Formula; Symmetry; System; Method; Remark; Result
Tb2SiCl2; P-3m1, trigonal; Cl on the Si site (ClSi); HSE06; "further charges may be stable; 4f levels left out"; "transition level ε(3+/2+) measured from the VBM 0.11 eV; transition level ε(3+/2+) measured down from the CBM 0.08 eV; transition level ε(2+/+) measured from the VBM 0.15 eV; transition level ε(2+/+) measured down from the CBM 0.03 eV; transition level ε(+/0) measured from the VBM 0.19 eV; transition level ε(+/0) measured down from the CBM 0.00 eV"
NZP-type rubidium zirconium phosphate; -; Rb self-interstitial (Rb_i); r2SCAN with HSE06 band edges; further charges may be stable; "number of unpaired electrons in the +1 charge state 0.00; number of unpaired electrons in the 0 charge state 1"
BN (boron nitride); F-43m, cubic; O dopant on a N site adjacent to an O dopant on a N site (ON–ON); HSE06; -; "binding energy E_b (Fermi level at the valence band maximum, positive if bound) -0.75 eV; binding energy E_b (Fermi level in the middle of the gap, positive if bound) -0.75 eV; binding energy E_b (Fermi level at the conduction band minimum, positive if bound) 1.29 eV; binding energy E_b (neutral defects, positive if bound) 2.07 eV"
Cu2BeSnSe4; I-4; (103) surface, ending in Sn over Se, from the bulk band edges; HSE06; -; ionization potential 5.53 eV
rutile titanium dioxide; P42/mnm, tetragonal; Nb dopant on a Ti site adjacent to an Al dopant on a Ti site (NbTi–AlTi); HSE06; sensitive to the host's soft mode; "binding energy E_b (Fermi level at the host's own trapped hole's level, positive if bound) 0.05 eV; binding energy E_b (Fermi level in the middle of the gap, positive if bound) 0.02 eV; binding energy E_b (Fermi level at the host's own trapped electron's level, positive if bound) 0.11 eV; binding energy E_b (neutral defects, positive if bound) 2.86 eV"
barium zinc bismuth oxide Ba2Zn2Bi2O; P63/mmc, hexagonal; neutral vacancy on the Bi sublattice (VBi), bismuth-rich environment; r2SCAN+rVV10; -; defect formation energy (no ionic relaxation) 2.84 eV
Y-Ru-Zn compound YRu2Zn20; Fd-3m, cubic; (111)-oriented surface, Y termination above 3 Zn; r2SCAN; -; work function 3.78 eV
ferroelectric orthorhombic hafnium oxide; -; Sr dopant on a Hf site adjacent to an Al dopant on a Hf site (SrHf–AlHf); HSE06; "the host may rearrange around Al_Hf–Sr_Hf(+3); the host may rearrange around Al_Hf–Sr_Hf(0)"; "transition level ε(3+/0) measured from the VBM 0.44 eV; transition level ε(3+/0) measured down from the CBM 5.65 eV"
Sc2S3; Fddd; Sc migration by the vacancy mechanism, charge: 3, path: the easiest; HSE06 on a learned potential's paths; -; migration energy 1.12 eV
Nb2(PO4)3; C2/c, monoclinic; -; r2SCAN; -; heat of formation -2.60 eV atom⁻¹
VOF3 (vanadium oxytrifluoride); P21/c, monoclinic; S dopant on a F site (S_F), Wyckoff 4e, x = 0.15, y = 0.64, z = 0.05, equilibrated with the competing phases the compound would decompose into; r2SCAN+rVV10 with HSE06 band edges; -; "defect formation energy at the valence band maximum (q = +3) -5.15 eV; defect formation energy at the valence band maximum (q = +2) -3.00 eV; defect formation energy at the valence band maximum (q = 0) 4.16 eV; defect formation energy at the valence band maximum (q = -1) 9.11 eV"
zinc vanadium nitride Zn2VN3; Cmc21, orthorhombic; vacancy on the N sublattice (v_N), Wyckoff site 8b, x = 0.15, y = 0.18, z = 0.39; r2SCAN with HSE06 band edges; -; emission FWHM at room temperature for electron capture in charge state +2 0.48 eV
wurtzite boron phosphide; -; vacancy on the P sublattice (VP), growth conditions most conducive to defect formation; r2SCAN with HSE06 band edges; -; "defect formation energy at the valence band maximum (q = +1) 4.25 eV; defect formation energy at the valence band maximum (q = 0) 4.87 eV; defect formation energy at the valence band maximum (q = -1) 5.19 eV; defect formation energy at the valence band maximum (q = -2) 6.31 eV; defect formation energy at the valence band maximum (q = -3) 8.25 eV"
LaAg2In; Fm-3m; (110) surface, ending in LaAg2In over LaAg2In; r2SCAN; -; work function 3.38 eV
Rb2PtCl6; Fm-3m; interstitial Cl, in the growth that favours it most; r2SCAN+rVV10 with HSE06 band edges; -; defect formation energy E^f for a mid-gap Fermi level 2.50 eV
MnSnSb2O8; Cmmm; (001) surface, ending in half a plane of MnO2 over SbO2; r2SCAN; -; m_loc of the uppermost Mn sites 3.75 μ_B